First-principles data

Crystal	Space group	Functional	Remark	Formation enthalpy [eV per atom]
GaAlSSe2	Cc	MS2	doubtful: it includes the strain energy of another functional's geometry	-0.83
Hf3ZrO	Pm-3m	MACE-MPA-0 (machine-learned potential)	-	-1.11
Ta2V3Sn	P63/mmc	rev-vdW-DF2	doubtful: it includes the strain energy of another functional's geometry	0.03
NiWP2	P63/mmc	PET-OMat-S (machine-learned potential)	-	-0.45
MgPbGeSnSe4	Imma	PET-OMat-S (machine-learned potential)	-	-0.55
AuSnSb	Pbca	PET-MAD-S 1.6 (machine-learned potential)	-	-0.10
Bi2SbGaTe6	Pm	r²SCAN+rVV10	-	-0.20
SnC4Si7	Cm	WC	doubtful: it includes the strain energy of another functional's geometry	0.36